We ran rev-vdW-DF2 on HCOOH* → HCO* + OH* on Ru(10-15) precovered with 8.9 O atoms/nm² (slab area 1.35 × 10⁻¹⁴ cm² per cell) (remark: this method missed its lab check on clean surfaces' barriers; the barrier may be too high, as the path starts above the reactants' lowest state; the layer rearranges into a higher form than its reference, and a lower one may exist; the search may have missed a lower arrangement of the layer) and found that its Ea from the adsorbed reactant is 1.27 eV and its transition-state energy relative to that on the clean surface, both referenced to the gas phase is 1.16 eV. When magnesium-site nickel (Ni_Mg) in MgO (Fm-3m, cubic) (spin-polarized, total moment 2 μB at charge state 0 and 1 μB at charge state -1) is calculated with HISS (remark: such values missed their lab check), the vertical emission energy for recombination of a conduction band electron with the defect in charge state 0 is 0.24 eV, the vertical defect-to-conduction-band transition energy, initial charge -1 is 3.21 eV, the vertical emission energy for recombination of a valence band hole with the defect in charge state -1 is 4.60 eV and the vertical excitation energy from the VBM to the defect level, initial charge state 0 is 7.57 eV. We ran HSE06 hybrid DFT on the oxygen-titanium pair (O_i–Ti_Zr) in baddeleyite (ZrO2) (charge -1, spin 1/2, about C1 symmetry, nucleus: Zr with 8 O at 2.07 to 2.36 Å, 2.2 Å from the atom with the most spin) (remark: this charge is never the stable one; the isotropic part is numerically unsure by about 3 MHz; the isotropic part lacks core polarization) and found that its ⁹¹Zr hyperfine interaction tensor eigenvalue closest to zero is 11.1 MHz, its ⁹¹Zr hyperfine interaction tensor eigenvalue of second-largest magnitude is 12.1 MHz and its ⁹¹Zr hyperfine interaction tensor eigenvalue of greatest magnitude is 13.2 MHz. When the reaction O-H* + O-Zr(NMe2)3* → (O)2Zr(NMe2)2* + HNMe2 (later ligand exchange; following O-H* + Zr(NMe2)4 → O-Zr(NMe2)3* + HNMe2; the grafted Zr is bonded to two O of the surface) on monoclinic HfO2(-111) with hydroxyl coverages of 2.3 OH/nm² (terminal) and 2.3 OH/nm² (bridging) (slab model with a 1.31 nm² lateral cell) is calculated with HSE06-D3(BJ)//r²SCAN+rVV10 (remark: r2SCAN+rVV10 missed its lab check on barriers), the activation energy is 1.27 eV. When Al(C2H5)3 on Me-amd-precovered Al/Sc-terminated Al3Sc(111) (2.5 Me-amd/nm²) (2.03 nm² cell, Me-amd: N,N'-dimethylacetamidinate) is calculated with r²SCAN+rVV10//rev-vdW-DF2 (remark: the same calculation in rev-vdW-DF2 missed its lab check on clean surfaces; the layer rearranges into a higher form than its reference, and a lower one may exist), the binding energy to the surface (negative if bound) is -0.80 eV. We ran r²SCAN+rVV10//rev-vdW-DF2 on SiF4 adsorbed on Pt(111) (remark: the same calculation in rev-vdW-DF2 missed its lab check) and found that its binding energy to the surface (negative if bound) is -0.34 eV and its energy of formation from HF(g), SiH4(g) and H2(g) is -5.87 eV. When a Ga atom (bonded to 4 O; 3.77 Å from the defect) at interstitial H (charge +1; as a hydroxyl; nearest metals In at 2.6 Å, In at 2.8 Å, In at 2.8 Å, Ga at 3.3 Å and In at 3.6 Å) in amorphous In-Ga-O with In:Ga = 2:1 is calculated with HSE06 on r²SCAN geometries (remark: such values missed their lab check; a learned potential made the glass), the NQCC C_Q for Ga-71 is -19.2 MHz. We ran LDA + Kubo-Greenwood on PBEsol geometries on randomly placed Al atoms on Si sites in TiSi2 (Fddd) (6.2 per 100 lattice sites, or 9% of the Si sites, atoms at rest, averaged over directions) and found that its ρ_res is 16.5 μΩ cm and its residual resistivity per unit defect concentration is 2.7 μΩ cm per % of sites. We ran r²SCAN on HSE06 geometries on tin-site calcium (Ca_Sn) in rutile SnO2 (charge +1, spin 3/2, about Cs symmetry, nucleus: Ca with 6 O at 2.16 to 2.36 Å, part of the defect, 2.29 Å from the atom with the most spin) (remark: the ground state is unsure) and found that its quadrupole coupling constant e²qQ/h of ⁴³Ca is -4.27 MHz and its spin-up minus spin-down electron count in the atom's Voronoi cell is -0.014 electrons. When an O atom (bonded to 2 In and 2 Zn; 3.19 Å from the defect) at an O vacancy holding one H (charge +1; as H on metal; the missing O was bonded to 1 In, 2 Ga and 1 Zn; nearest metals Ga at 1.8 Å, Zn at 2.2 Å, In at 2.4 Å, Ga at 3.1 Å and Zn at 3.5 Å) in a-In–Ga–Zn–O with cation ratio In:Ga:Zn = 2:3:1 is calculated with r2SCAN meta-GGA (remark: not checked against measurements; a learned potential made the glass; includes a lasting rearrangement of the glass; without the cell's charged background, about 0.2 eV higher per unit of positive charge; with the core hole its sign may differ), the O 1s BE shift (initial state only) vs. mean O BE of the defect-free film is -0.24 eV and the ΔEB(O 1s, initial state) with respect to the same site in the defect-free cell is 0.04 eV. We ran dielectric-dependent r²SCAN hybrid on r²SCAN geometries on Ga_Si at the vacancy-type Frank partial in Si (Fd-3m, cubic) (Burgers vector 1/3⟨111⟩, line along ⟨110⟩, fault plane (111), core structure: 5/7 ring, with every atom fourfold, one defect per 15.4 Å of line) (remark: the same calculation in r2SCAN missed its lab check) and found that its Eb to the dislocation (q = -1, Eb > 0 attractive) is 0.50 eV. When an O vacancy near the o-Hf0.5Zr0.5O2(100)/a-SiO2 interface (1.8 Å into the amorphous SiO2 from interface 1, total charge 0, reaction: Si-Si + HF → Si-F + H-Si) is calculated with r²SCAN+rVV10 + transition-state theory with a kT/h prefactor (remark: one path at one site in one model; an end point may not be fully relaxed; may include a change elsewhere in the stack; the path dips below its end; the products have a lower arrangement; not checked against measurements), the log10 of the ZPE-corrected reverse rate constant in s⁻¹ at 125 °C is -7.6 and the log10 of the ZPE-corrected reverse rate constant in s⁻¹ at 400 °C is 1.0. When an O atom (of a hydroxyl; neighbours Zn at 2.06 Å (which has 4 O), Zn at 2.15 Å (4 O), In at 2.25 Å (6 O); H at 0.973 Å; 0.97 Å from the defect) at interstitial H (charge +1; as a hydroxyl; nearest metals Zn at 2.4 Å, Zn at 2.5 Å, In at 2.6 Å, Ga at 2.6 Å and Ga at 2.8 Å) in a-In–Ga–Zn–O with cation ratio In:Ga:Zn = 4:1:1 (broadened by 1 eV, energy scale aligned to the experimental peak of ZnO) is calculated with LAK with a full core hole on r²SCAN geometries (remark: not checked against measurements; a learned potential made the glass), the oxygen K-edge photoabsorption cross section at peak 1 of 3 is 1.62 Mb, the O K-edge XANES peak height (absolute cross section, 2nd of 3 peaks) is 1.07 Mb and the maximum cross-section of the 3rd of 3 peaks in the O K-edge absorption spectrum is 0.45 Mb. When a (111) SrZrO3/BaZrO3 perovskite SL (1 and 1 cation planes in turn, stress-free, space group Pmn21) is calculated with r²SCAN+rVV10 (remark: not checked against measurements), the largest oxygen shift from the ideal position is 0.43 Å. When the prereaction complex for gas-phase formation of Pt(CH3S)F5 and HF from PtF6 and CH3SH by protonolysis (triplet spin state) is calculated with PBE0-D3(BJ)//ωB97X-D3(BJ) (remark: not checked against measurements; strong spin-orbit coupling is left out), the 298 K enthalpy referenced to the isolated reactants is -191.4 kJ mol⁻¹. We ran r²SCAN with semicore states on an O atom (bonded to 4 Zn at 1.97 to 2.00 Å) in amorphous In-Zn-O with In:Zn = 1:5 (non-defective cell, melt-quench realization 5) (remark: such values missed their lab check; a learned potential made the glass; the sign means little, as η is near 1) and found that its nuclear quadrupole coupling constant C_Q of ¹⁷O is 2.13 MHz. We ran ωB97M-V/SMD//B3LYP-D4 on the first intermediate in the aqueous cleavage of the Si-Si bond of Si(OH)-Si at a corner of a ten-atom cage cut from silicon and capped with H, as on a (111) face (a cluster model of silicon) by NH2O⁻ (3 further explicit waters, etchant at 1 mol/L, associative path; at this point: adduct) and found that its Si(central)–Si(leaving) Wiberg index is 0.73, its IAO-derived charge of the silicon center is 0.76 e and its partial charge on the leaving silicon from intrinsic atomic orbital analysis is 0.04 e. We ran ωB97M-V/C-PCM//B3LYP-D4 on aqueous acid attack by H3O⁺ on cluster-modeled WO3 (WO2(OH)-OWO2OH) with hydrolytic W-O bond rupture (no further explicit waters, etchant at 1 mol/L, hydrolysis) (remark: this method missed its lab check; in ωB97M-V/SMD it lies below a neighboring minimum, so is no barrier from that side; includes the metal's uptake of water; the metal may hold too few waters; with so few waters the separated reactants lie too high, so the etchant seems too reactive; forms with a further bridge, which can be much lower, were left out) and found that its transition-state Gibbs energy with respect to the separated reactants (W–O scission, 25 °C) is 12.4 kJ mol⁻¹. When the reaction Si-C + HCl → Si-Cl + H-C of one molecule with one Si-C bond in amorphous silicon oxycarbide with 9% C and no H (modelled as Si42C10O64) (at one 1.89 Å bond picked as typical, with the attacked Si bonded to 2 O and 2 C, and the leaving C to 4 Si at angles of 84°, 103° and 112° to the bond, at the transition state) is calculated with r²SCAN+rVV10 (remark: the glass is a bond-switching model; other bonds change too), the partial charge of the attacked silicon from Bader analysis is 3.02 e, the AIM charge on the departing carbon atom is -2.24 e, the atoms-in-molecules (AIM) net charge of the molecule's chlorine is -0.64 e and the partial charge (Bader) on the transferred H is 0.09 e. When gaseous W(CO)5(thf)⁺ (doublet, cation of: pentacarbonyl(tetrahydrofuran)tungsten) is calculated with ωB97X-D3(BJ), the charge on the W atom from Hirshfeld population analysis (HPA) is 0.17 e, the least positive net Hirshfeld charge on one coordinated CO is 0.07 e, the highest Hirshfeld charge on any carbonyl ligand is 0.10 e, the net Hirshfeld charge of the tetrahydrofuran ligand is 0.38 e, the integrated spin density on the W atom (Hirshfeld partitioning) is 0.60 and the lowest net spin Nα − Nβ on one CO ligand (Hirshfeld partitioning) is 0.05. We ran ωB97M-V//r²SCAN+rVV10 on CO adsorbed on AlN(0001), with three F for every four top Al atoms (coverage 1.00 per nm², intact) (remark: not checked against measurements; the slab has an unscreened polarization field; a bond of the surface opens) and found that its ΔE_ads (negative means binding) is -0.95 eV. When Al on B's site next to B on N's site in h-BN (P63/mmc) (at the measured lattice, charge -1, spin 1/2, about Cs symmetry, nucleus: N with 3 B at 1.42 to 1.53 Å, 2.62 Å from the atom with the most spin, mean of 2 alike) is calculated with DD-PBE0 on HSE06 geometries, the isotropic hyperfine parameter A_iso of ¹⁴N is 6.60 MHz, the nitrogen-14 anisotropic hyperfine parameter (A∥ − a)/2 is 1.36 MHz, the quadrupolar coupling constant CQ for nitrogen-14 is -0.81 MHz and the spin-up minus spin-down electron count in the atom's Voronoi cell is 0.024 electrons. We ran rev-vdW-DF2 on an ordered monolayer of the sulfonic acid C12H26O3S (R-SO3H → RSO3* + ½ H2, R = dodecyl) on bare Ir(111) surface (coverage 4.49 molecules nm⁻², 2 per surface cell) (remark: this kind of calculation missed its lab check; such tilts were far too large) and found that its average inclination of the tails to the substrate normal is 38 °. We ran HSE06 + one-dimensional multiphonon theory on the vacancy-carbon pair (V_O–C_Si) in low quartz (SiO2) (spin-polarized, total moment 1 μB at charge state -1 and 0 μB at charge state -2) (remark: it has rearranged away from the named sites; the repulsion is overstated; such values missed their lab check badly, and real capture can be far faster) and found that its direct multiphonon electron capture cross-section at 300 K, charge state -1 is 1.1e-22 cm², its direct multiphonon electron capture cross-section at 450 K, charge state -1 is 2.2e-21 cm², its Cn (300 K, direct multiphonon capture, defect charge q = -1 before capture) is 1.8e-15 cm³/s and its thermal activation energy of σn near 300 K, electron capture at q = -1 is 0.22 eV.